Simulation summary

a Si dangling bond (backed by three C) near the interface of SiO2 on the polar faces of 4H-SiC, 0.8 Å into the 4H-SiC from interface 1, the Si face, (0001), of 4H-SiC against SiO2, total charge 0, reaction: Si• + HCl → Si-Cl + H
functional: RPBE + transition-state theory with a kT/h prefactor
remark: one path at one site in one model; the released atom ends up bonded, not free; the reactants have a lower arrangement; not checked against measurements
log10 kf (kf in s⁻¹, ZPE-corrected) at 125 °C: -3.5
log10 kf (kf in s⁻¹, ZPE-corrected) at 400 °C: 3.4

(110) silicon with a SiO₂ overlayer, Si dangling bond (backed by three Si, a centre of the Pb family) near the interface, 0.7 Å into the Si from interface 2, total charge 0, reaction: Si• + H2 → Si-H + H
functional: RPBE + transition-state theory with a kT/h prefactor
remark: one path at one site in one model; the released atom ends up bonded, not free; the same calculation in HSE06 missed its lab check
log10 kf (kf in s⁻¹, ZPE-corrected) at 125 °C: 3.4
log10 kf (kf in s⁻¹, ZPE-corrected) at 400 °C: 7.5
log10 k_−1 (k_−1 in s⁻¹, reverse step, ZPE-corrected) at 125 °C: 6.0
log10 k_−1 (k_−1 in s⁻¹, reverse step, ZPE-corrected) at 400 °C: 9.1

an O vacancy near the interface of amorphous Al2O3 on amorphous InGaZn4O7, 0.2 Å into the amorphous InGaZn4O7 from interface 2, total charge 0, reaction: the O vacancy + H2 → 2 H on its cations
functional: r²SCAN+rVV10 + transition-state theory with a kT/h prefactor
remark: one path at one site in one model; not checked against measurements
log10 kf (kf in s⁻¹, ZPE-corrected) at 125 °C: 3.2
log10 kf (kf in s⁻¹, ZPE-corrected) at 400 °C: 7.4
log10 k_−1 (k_−1 in s⁻¹, reverse step, ZPE-corrected) at 125 °C: 0.3
log10 k_−1 (k_−1 in s⁻¹, reverse step, ZPE-corrected) at 400 °C: 5.7

near-interface oxygen vacancy in a-HfO₂/a-InGaZnO₄, 0.1 Å into the amorphous InGaZnO4 from interface 2, total charge +1, reaction: H in the O vacancy → the vacancy + H on a nearby anion
functional: r²SCAN + transition-state theory with a kT/h prefactor
remark: one path at one site in one model; an end point may not be fully relaxed; not checked against measurements
log10 kf (kf in s⁻¹, ZPE-corrected) at 125 °C: -2.7
log10 kf (kf in s⁻¹, ZPE-corrected) at 400 °C: 3.9

a Si dangling bond (backed by three Si) near the interface of SiO2 on Si0.75Ge0.25(001) strained to Si, 0.8 Å into the Si0.75Ge0.25 from interface 2, total charge 0, reaction: Si• + HF → Si-F + H
functional: r²SCAN + transition-state theory with a kT/h prefactor
remark: one path at one site in one model; the released atom ends up bonded, not free; not checked against measurements
log10 kf (kf in s⁻¹, ZPE-corrected) at 125 °C: 2.2
log10 kf (kf in s⁻¹, ZPE-corrected) at 400 °C: 6.8

SiO₂ on pseudomorphic Si₀.₅Ge₀.₅(001) with the in-plane lattice constant of Si, Si dangling bond (backed by two Si and one Ge, a centre of the Pb family) near the interface, 0.9 Å into the Si0.5Ge0.5 from interface 1, total charge +1, reaction: Si-H + H on an anion → bare Si + H2
functional: HISS + transition-state theory with a kT/h prefactor
remark: one path at one site in one model; the reactants have a lower arrangement; the same calculation in HSE06 missed its lab check
log10 kf (kf in s⁻¹, ZPE-corrected) at 125 °C: 5.2
log10 kf (kf in s⁻¹, ZPE-corrected) at 400 °C: 8.6

O-vacancy defect near the interface between Si₄O₅N₂ and Si(001), 1.9 Å into the amorphous Si4O5N2 from interface 1, total charge +1, reaction: Si-H-Si → Si-Si + H on a nearby anion
functional: r²SCAN + transition-state theory with a kT/h prefactor
remark: one path at one site in one model; not checked against measurements
log10 kf (kf in s⁻¹, ZPE-corrected) at 125 °C: -10.0
log10 kf (kf in s⁻¹, ZPE-corrected) at 400 °C: -0.4
log10 k_−1 (k_−1 in s⁻¹, reverse step, ZPE-corrected) at 125 °C: -14.5
log10 k_−1 (k_−1 in s⁻¹, reverse step, ZPE-corrected) at 400 °C: -3.1

V_O near the amorphous-Al₂O₃/ZnO(112̄0) interface, 2.1 Å into the amorphous Al2O3 from interface 1, total charge +1, reaction: H in the O vacancy → the vacancy + H on a nearby anion
functional: r²SCAN + transition-state theory with a kT/h prefactor
remark: one path at one site in one model; not checked against measurements
log10 kf (kf in s⁻¹, ZPE-corrected) at 125 °C: -20.1
log10 kf (kf in s⁻¹, ZPE-corrected) at 400 °C: -6.4

O-vacancy defect near the interface of an amorphous SiO₂ film on amorphous InGaZnO₄ (model #2), 5.4 Å into the amorphous SiO2 from interface 1, total charge 0, reaction: Si-Si + H2S → Si-SH + H-Si
functional: r²SCAN+rVV10 + transition-state theory with a kT/h prefactor
remark: one path at one site in one model; an end point may not be fully relaxed; more than one step, with one saddle converged; the path dips below its start; not checked against measurements
log10 kf (kf in s⁻¹, ZPE-corrected) at 125 °C: -12.0
log10 kf (kf in s⁻¹, ZPE-corrected) at 400 °C: -1.6

dangling bond of N3≡Si• type near the Si₃N₄ interface with both polar faces of GaN, 5.1 Å into the amorphous Si3N4 from interface 2, the N face, (000-1), of GaN against Si3N4, total charge 0, reaction: Si-H → bare Si + H on a nearby anion
functional: HSE06 + transition-state theory with a kT/h prefactor
remark: one path at one site in one model; more than one step, with one saddle converged; not checked against measurements
log10 kf (kf in s⁻¹, ZPE-corrected) at 125 °C: -12.2
log10 kf (kf in s⁻¹, ZPE-corrected) at 400 °C: -1.7
log10 k_−1 (k_−1 in s⁻¹, reverse step, ZPE-corrected) at 125 °C: 6.6
log10 k_−1 (k_−1 in s⁻¹, reverse step, ZPE-corrected) at 400 °C: 9.4

a Si dangling bond (backed by two Si and one O) near the interface of HfO2/SiO2 on Si(001), 0.6 Å into the Si from interface 1, the upper (001) face of Si against SiO2, total charge 0, reaction: Si-H + NH3 → Si-NH2 + H2
functional: RPBE + transition-state theory with a kT/h prefactor
remark: one path at one site in one model; an end point may not be fully relaxed; not checked against measurements
log10 kf (kf in s⁻¹, ZPE-corrected) at 125 °C: -0.2
log10 kf (kf in s⁻¹, ZPE-corrected) at 400 °C: 5.4
log10 k_−1 (k_−1 in s⁻¹, reverse step, ZPE-corrected) at 125 °C: -2.9
log10 k_−1 (k_−1 in s⁻¹, reverse step, ZPE-corrected) at 400 °C: 3.8

near-interface oxygen vacancy in a-HfO₂/a-InGaZn₄O₇, 0.2 Å into the amorphous HfO2 from interface 1, total charge 0, reaction: the O vacancy + H2 → 2 H on its cations
functional: RPBE + transition-state theory with a kT/h prefactor
remark: one path at one site in one model; more than one step, with one saddle converged; not checked against measurements
log10 kf (kf in s⁻¹, ZPE-corrected) at 125 °C: 9.5
log10 kf (kf in s⁻¹, ZPE-corrected) at 400 °C: 11.1
log10 k_−1 (k_−1 in s⁻¹, reverse step, ZPE-corrected) at 125 °C: -6.7
log10 k_−1 (k_−1 in s⁻¹, reverse step, ZPE-corrected) at 400 °C: 1.6